{"formula": "Pb2SnO3", "sg": "P21/m", "case": "sheet, 1 layer", "xc": "rev-vdW-DF2", "ionization potential [eV]": 4.67}
{"formula": "Cs2Ni3Se4", "sg": "Fmmm", "case": "(110) surface, 5.4 Å film", "xc": "DFT-PBE", "ionization potential [eV]": 2.88}